1. Pt at the coincidence interface of Ru(0001) with bcc Ta(110), substituting on the most open Ru site, one solute atom per 0.76 nm², matched at 6:5 surface cells, rotated by 19.5°, Ta strained by 0.2% and -1.8%: r2SCAN meta-GGA (remark: not checked against measurements; an idealized interface, with no sites tried inside the Ta) E_seg vs. substitutional solute in bulk Ru (E_seg < 0: segregation favored) -0.40 eV
2. Mg at the coincidence interface of Ru(0001) with Si-terminated 3C-SiC(111), substituting on the most open Ru site, one solute atom per 0.76 nm², matched at 4:3 surface cells, rotated by 30°, SiC strained by 1.4% and 1.4%: r2SCAN meta-GGA (remark: not checked against measurements; an idealized interface, with no sites tried inside the SiC) E_seg vs. substitutional solute in bulk Ru (E_seg < 0: segregation favored) -1.19 eV